According to r2SCAN, GeTe3I2 [P-3m1] has an average electron effective mass of 0.24 m_e.

At the r2SCAN level, α-sodium antimony disulfide shows an average electron effective mass of 0.46 m_e.

At the r2SCAN level, LiAl7Si2N10 [P21] shows an average electron effective mass of 0.46 m_e.

According to r2SCAN+rVV10, BaPb2S3 [Cmcm] has an average electron effective mass of 0.33 m_e.

According to r2SCAN+rVV10, Ag2TeBr6 [C2/m] has an average electron effective mass of 1.06 m_e.

According to r2SCAN+rVV10, 2H-molybdenum ditelluride has an average electron effective mass of 0.56 m_e.

At the r2SCAN level, SrCaSn2O6 [R3] shows an average electron effective mass of 0.39 m_e.

At the r2SCAN+D4 level, ZnGa5Se6 [P-3m1] shows an average electron effective mass of 0.17 m_e.

At the r2SCAN+rVV10 level, rock salt yttrium nitride shows an average electron effective mass of 0.22 m_e.

At the r2SCAN+rVV10 level, NaZn2GaTe4 [I-42m] shows an average electron effective mass of 0.15 m_e.

According to r2SCAN, PTeI [P3m1] has an average electron effective mass of 0.35 m_e.

According to r2SCAN+rVV10, Sr3Sc2O5Cl2 [I4/mmm] has an average electron effective mass of 0.84 m_e.

According to r2SCAN, Sr2BiVO6 [Cmc21] has an average electron effective mass of 13.25 m_e.

According to r2SCAN, Na2Ca3AgAs3 [Amm2] has an average electron effective mass of 0.15 m_e.

At the r2SCAN+rVV10 level, indium selenide chloride [P21/m] shows an average electron effective mass of 0.48 m_e.

At the r2SCAN level, GeSiO3 [R-3] shows an average electron effective mass of 1.11 m_e.

According to r2SCAN, hawleyite (cadmium sulfide) has an average electron effective mass of 0.17 m_e. In experiments on CdS (wurtzite, P63mc), the electron mass is 0.208 m_e.

According to r2SCAN, BeCN2 [Pc] has an average electron effective mass of 0.57 m_e.

According to r2SCAN, HgAl2S4 [I-4] has an average electron effective mass of 0.29 m_e.

At the r2SCAN level, LiAlSnS4 [I-4] shows an average electron effective mass of 0.64 m_e.

According to r2SCAN, Na2CaTa2O7 [I4/mmm] has an average electron effective mass of 0.47 m_e.

At the r2SCAN level, Na2Al2Sb2O7 [P-3m1] shows an average electron effective mass of 0.67 m_e.

According to r2SCAN, InGa2N3 [Cmc21] has an average electron effective mass of 0.14 m_e.

According to r2SCAN+rVV10, RbCaI3 [Pnma] has an average electron effective mass of 0.77 m_e.

At the r2SCAN+rVV10 level, CsInTe2 [I-4m2] shows an average electron effective mass of 0.20 m_e.

According to r2SCAN+D4, hafnium diselenide [R-3m] has an average electron effective mass of 0.45 m_e.

At the r2SCAN level, LiCrSe2 [P-3m1] shows an average electron effective mass of 0.75 m_e.

According to r2SCAN+rVV10, CsSnI2Cl [Pnma] has an average electron effective mass of 0.21 m_e.

According to r2SCAN, Li2Ca3AgSb3 [Amm2] has an average electron effective mass of 0.37 m_e.

At the r2SCAN+rVV10 level, CuAu3S2 [R-3m] shows an average electron effective mass of 0.26 m_e.

According to r2SCAN, cubic lutetium pyrogermanate has an average electron effective mass of 0.34 m_e.

According to r2SCAN+rVV10, CsSbO2 [C2/c] has an average electron effective mass of 1.34 m_e.